Calculated properties

## C10H2N4O8Pb3 in C2/c, monoclinic
r2SCAN+rVV10 results
shortest C–H bond length: 1.08 Å
shortest C–O bond length: 1.24 Å
shortest C–N bond length: 1.33 Å
shortest Pb–N bond length: 2.36 Å
shortest Pb–O bond length: 2.43 Å

## C7H6AgN5 in P2_1/c, monoclinic
r2SCAN+rVV10 shifted to the HSE06 gap results
static refractive index n(0): 1.94
clamped-ion dielectric permittivity ε(∞): 3.75
index of refraction at 589 nm: 2.02
birefringence in the long-wavelength limit: 0.518
birefringence at 589 nm: 0.619
Abbe number V_d: 15